gas-phase reaction LaCp2I → LaCp2 + I by a collision-limit estimate on r²SCAN-D4//PBE0-D3(BJ) (remark: not checked against measurements) => log10 of the upper-bound first-order rate constant (s⁻¹) in the high-pressure limit at 200 °C -25.7, log10 of the upper-bound first-order rate constant (s⁻¹) in the high-pressure limit at 300 °C -18.2, log10 of the upper-bound first-order rate constant (s⁻¹) in the high-pressure limit at 400 °C -13.0
OH-terminated α-cristobalite SiO2(101) with 4.9 single Si-OH groups per nm², band of the O-H stretch of weakly hydrogen-bonded OH bonded to Si (the higher in wavenumber of 2 such; one mode per cell) at the reacting site after the step Zn-O-H* + HfCl4 → Zn-O-HfCl3* + HCl (earlier: ZnMe2 binds at O-H and loses Me as CH4, then H2O replaces the grafted group's Me with OH, releasing CH4), slab model with a cell area of 1.6 nm² by PBEsol (remark: not checked against measurements; the product may have lower forms) => IR intensity per cell with the field normal to the surface 2.8 km/mol
SiO2 glass with six Si atoms per OH group (represented by Si36O75H6), reaction Si-O + CH3OH → Si-OCH3 + H-O of one molecule with one Si-O bond, TS for attack on Si with 4 O ligands, at one bond of length 1.63 Å selected for a low transition state, leaving O attached to 2 Si at 136° relative to the bond by r²SCAN+rVV10 (remark: the glass is a bond-switching model) => imaginary-mode wavenumber with the rest of the host held rigid 886 cm⁻¹, distance of the departing oxygen atom from the attacked silicon atom 1.93 Å, Si–O distance (attacked atom to the molecule's O) 1.73 Å, O(molecule)–H(transferred) distance 1.18 Å, separation between the departing oxygen and the hydrogen being transferred 1.25 Å
ZnO(10-10) (wurtzite, clean surface), B atom (in BCl2; bonded to 2 Cl, and to O of the surface) of reacted BCl3 (split into BCl2 (on O and Zn) and Cl (on Zn)), surface coverage 0.75 nm⁻² by r²SCAN on r²SCAN+rVV10 geometries (remark: other products may be lower; less sure, as electrons probably drifted into a level that the hole pulls down) => final-state Bader charge of B, including the core-hole charge 1.14 e, number of electrons gained by the adsorbate on core-hole formation from Bader analysis, which overestimates the charge transfer 0.69
IrCl(CO)3* → Ir(CO)3* + Cl* on Si-terminated IrSi(011) (b < a < c) with 10.2 H nm⁻² preadsorbed, periodic surface cell of 1.57 square nanometres by r²SCAN+rVV10//rev-vdW-DF2 (remark: the same calculation in rev-vdW-DF2 missed its lab check on clean surfaces' barriers; the layer rearranges into a higher form than its reference, and a lower one may exist; any barrier to entering the layer is left out) => apparent activation energy relative to the gas-phase reactant -2.03 eV
rearranged form of bare C54-TiSi2(001), after adsorbing 15.3 O per nm², in-plane supercell area: 1.57 nm2 by r²SCAN+rVV10 (remark: a rebuilt layer, which a real surface needn't reach; from a provisional projection) => back-bond strength as mean ICOHP before modification, Ti–Si bonds that stay intact at surface Ti bonding to 1 added O -1.57 eV, ⟨ICOHP⟩ of intact Ti–Si backbonds, after modification, surface Ti with 1 added O -1.39 eV
GaN(0001) surface with spectator H adatoms away from the reaction site, reaction N2H4(g) + CH3* → N2H3* + CH4(g) (exchange with a surface group; the molecule's H atom bonds to the surface group's C atom, and the rest of the molecule stays on the surface) at a surface Ga atom, H on 3 of every 4 surface atoms, including a neighbouring Ga, 1.05 nm² slab cell by r²SCAN+rVV10 (remark: not checked against measurements) => binding energy before reaction (negative if bound) -2.34 eV, E_rxn (separated products vs. separated reactants) -1.55 eV, reaction energy from separated reactants to adsorbed products, before desorption -1.91 eV, energy needed to release the adsorbed product into the gas phase 0.36 eV
cubic ScAl (Pm-3m, no. 221), La incorporated on the Al sublattice (La_Al) by optB86b-vdW on r²SCAN geometries (remark: not checked against measurements; may not be converged with the cell's size) => heat of solution of lanthanum (references: bulk La and bulk Al) 2.61 eV
the reaction Co(iPr-amd)2* → Co(iPr-amd)* + iPr-amd* on Si-terminated CoSi2(111) precovered with 4.0 I per nm², 1.49 nm² cell, iPr-amd: N,N'-diisopropylacetamidinate by harmonic transition-state theory on RPBE//rev-vdW-DF2 (remark: a lower path may have been missed; may be too fast, as any rise to the separated fragments isn't counted; may be bound too weakly, as this method favours another spin; the reactant is unbound in this method, so this means little) => base-10 logarithm of the forward reaction rate constant in s⁻¹ at 200 °C -21.0, base-10 logarithm of the forward reaction rate constant in s⁻¹ at 300 °C -15.5, base-10 logarithm of the forward reaction rate constant in s⁻¹ at 400 °C -11.6
TiN(111)–monoclinic HfO2(001)–TiN(111) sandwich structure, O atom (bonded to 2 Hf at 2.15 to 2.17 Å and 3 Ti at 2.15 to 2.42 Å; 3.1 Å from the defect's centre; 1.4 Å outside the electrode's outer plane) at interstitial N (1.4 Å outside the electrode's outer plane) in a stack by LAK ΔSCF on r²SCAN geometries (remark: atoms' shifts narrowly missed their lab check; one small model of the interface; the shift's zero is unsure by a few tenths of an eV) => BE(O 1s) − mean BE(O 1s in defect-free monoclinic HfO2(001), 3–5.5 Å from the metal) 0.31 eV
regular O atom near the interface of SiO2 on the polar faces of 4H-SiC, 0.9 Å into the amorphous SiO2 from interface 1, the Si face, (0001), of 4H-SiC against SiO2, total charge +1, reaction: H in a bond of the channel → H on the interface's O by r²SCAN + harmonic transition-state theory (remark: one path at one site in one model; only H's modes are counted; no tunnelling; not checked against measurements) => kr,H/kr,D at 125 °C 3.9, kr,H/kr,D at 400 °C 2.3
amorphous 2:1:3 indium-gallium-zinc oxide, In atom (bonded to 5 O; to 6 O without the defect; 3.85 Å from the defect) at an O vacancy (charge +2; the missing O was bonded to 1 Ga and 3 Zn; nearest metals Zn at 2.3 Å, Zn at 2.4 Å, Zn at 2.6 Å, Ga at 3.0 Å and Zn at 3.4 Å) by HSE06 on r²SCAN geometries (remark: such values missed their lab check, which had only other elements; a learned potential made the glass) => C_Q(¹¹⁵In) -384 MHz
aqueous conversion of [MnI(H2O)5]⁺ (octahedral, sextet) to [MnI(H2O)4]⁺ (trigonal bipyramidal, sextet), any H2O consumed or released counted as liquid water by LC-ωPBE-D3(BJ)/SMD//B3LYP-D4 with no outer waters (remark: not checked against measurements) => standard-state Gibbs free energy change (25 °C) 8.7 kJ/mol
NiAl(110)-supported Mn_6 cluster (bare support), lowest-energy flat-lying configuration by r²SCAN+rVV10 => shortest Mn-Mn internuclear distance in the cluster 2.59 Å, nearest-neighbour distance to surface Ni 2.35 Å, net Bader charge of the cluster 1.37 e, net Hirshfeld spin moment of the cluster 8.8 Bohr magnetons, cluster–support adhesion energy, E_adh (gas-phase cluster fixed in the adsorbed geometry as reference, positive for binding) 12.80 eV
bare MgO(100), one impact of a neutral 15 eV Ar atom, incident along the normal, aimed at a point 0.1 Å from the highest Mg atom, on a line that passes 0.10 Å from Mg at the top and 0.09 Å from O 2.1 Å below the top, slab at 0 K, at the moment of the greatest force on the projectile by r²SCAN+rVV10 on r²SCAN geometries (remark: not checked against measurements; one trajectory, not a mean) => E_pot − E_pot(slab at rest, projectile at ∞) 7.24 eV
cubic zinc monoselenide, In incorporated on the Zn sublattice next to N incorporated on the Se sublattice (In_Zn–N_Se), charge 0, C3v symmetry, local vibrational mode: the highest of 2, mainly a stretch of In-N by r2SCAN => mode kinetic energy fraction on the defect N 0.94, modal KE fraction (In neighbour, 2.13 Å from defect N) 0.04, angle between ⟨111⟩ and the displacement of the defect N atom 0 degrees
atomic H on the Si-terminated ZrSi2(021) surface, axes c < a < b, 1.6 H atoms/nm², most stable site by rev-vdW-DF2 => lowest of the three H normal-mode frequencies in a rigid host 555 cm⁻¹, median of the three hydrogen vibration frequencies in the rigid-lattice approximation 605 cm⁻¹, highest of three vibrational eigenfrequencies with only the H atom free to move 1741 cm⁻¹
baddeleyite (zirconium(IV) oxide), Si incorporated on the Zr sublattice next to an O vacancy defect (Si_Zr–Vac_O), charge +1, spin 1/2, on the O site with 3 Zr at a mean 2.09 Å, about C1 symmetry, nucleus: Zr with 6 O at 2.03 to 2.29 Å, with the most spin by HSE06 (remark: hardly checked against measurements for such a metal; this charge is never the stable one; much of the isotropic part may be the PAW potential's error; the isotropic part is numerically unsure by about 3 MHz; the orbital term is left out, and may be large; the isotropic part lacks core polarization) => isotropic hyperfine parameter a for zirconium-91 -119 MHz
surface reaction SiIN(CH3)2_ads → SiN(CH3)2_ads + I_ads on Ti5Si3(0001), Si/Ti termination by harmonic transition-state theory on r²SCAN+rVV10//rev-vdW-DF2 (remark: the same calculation in rev-vdW-DF2 missed its lab check on barriers; run without spin, with rev-vdW-DF2's change with spin added; the program warned about an electronic state) => base-10 logarithm of the forward reaction rate constant in s⁻¹ at 200 °C 1.3, base-10 logarithm of the forward reaction rate constant in s⁻¹ at 300 °C 3.3, base-10 logarithm of the forward reaction rate constant in s⁻¹ at 400 °C 4.7, lg(k_rev/s⁻¹) at 300 °C, site-normalised, unit coverages -5.7
4-atom Fe cluster on clean beta-phase Si3N4(0001), most stable cluster geometry obtained, surface reaction not included by PBEsol (remark: the same calculation in r2SCAN+rVV10 missed its lab check; an atom lies within the surface; the surface is metastable, as it has a lower form) => energy released per atom when isolated adatoms aggregate into the cluster (positive if exothermic) 0.03 eV, ΔE per atom relative to bulk metal 0.48 eV, per-atom atomisation energy of the adsorbed cluster into gas-phase atoms, leaving the clean slab 5.18 eV, energy cost of dividing into two surface-bound clusters with 2 and 2 atoms 0.62 eV
H-terminated Ge(100)-(2×1) (one H per dimer atom), C atom (in C8H24N4Ta; bonded to 3 H and N; one of 8 alike) of the adsorbed product of the step Ge-H* + Ta(NMe2)5 → Ge-Ta(NMe2)4* + HNMe2, surface coverage 0.78 nm⁻² by HSE06 ΔSCF on r²SCAN+rVV10 geometries (remark: its lab check passed, but had no case like this; the product may have lower forms) => BE(C 1s) relative to E_vac of the surface prior to adsorption (single-line experimental calibration) 290.91 eV
tetragonal ordered AlSb0.5As0.5 (P-4m2, no. 115), Fe interstitial (Fe_i), alloy with ordered site occupancies by r²SCAN+rVV10 => distance between Fe and its nearest neighbor Al in the +1 charge state 2.65 Å
In2S2Se monolayer, α-In2Se3 structure, sulfur-indium-sulfur-indium-selenium from the bottom, relaxation started from the polar configuration with the tetrahedral metal site below the octahedral one by HSE06 on r²SCAN+rVV10 geometries (remark: not checked against measurements; another form is lower than the polar one) => VBM at Γ relative to the vacuum level above -6.860 eV, E_CBM(Γ) − E_vac (top side) -5.581 eV
(-111)-oriented monoclinic HfO2 after surface hydroxylation (2.3 × 10¹⁴ terminal and 2.3 × 10¹⁴ bridging OH groups/cm²), Br atom (in Br3Si; bonded to Si, and to Hf of the surface; one of 2 alike) of reacted SiBr4 (split into Br3Si (on Hf and O) and Br (on Hf)), surface coverage 0.76 nm⁻² by r²SCAN+rVV10 (remark: other products may be lower) => Br-Si bond distance 2.32 Å, distance from adsorbate Br to the bonded surface Hf atom 2.88 Å, vertical distance above the highest heavy atom of the adsorbate-free surface 1.0 Å